DFT results

Si(100)-(2×1), with one F on each dimer atom, Sn atom (in C6H18N3Sn; bonded to 3 N, and to F of the surface) of reacted Sn(NMe2)4 (split into C6H18FN3Sn (with F from the slab, with no bond to the surface) and C2H6N (on Si)), coverage 0.85 per nm² / r2SCAN ΔSCF on r2SCAN+rVV10 geometries (remark: not checked against measurements; other products may be lower) / Sn 3d5/2 binding energy shift with respect to the Sn atom bonded to 4 N in Sn(NMe2)4 vapour: 1.09 eV / initial-state part of the Sn 3d5/2 shift (relative to Sn bonded to 4 N in gaseous Sn(NMe2)4): 1.99 eV / final-state (screening) part of the Sn 3d5/2 shift (relative to Sn bonded to 4 N in gaseous Sn(NMe2)4): -0.90 eV
bare (100) face of MgO, Sn atom (bonded to 4 N, and to O of the surface) of intact adsorbed Sn(NMe2)4, coverage 0.71 per nm² / HSE06 ΔSCF on r2SCAN+rVV10 geometries (remark: not checked against measurements) / Sn 3d5/2 binding energy shift with respect to the Sn atom bonded to 4 N in Sn(NMe2)4 vapour: -0.51 eV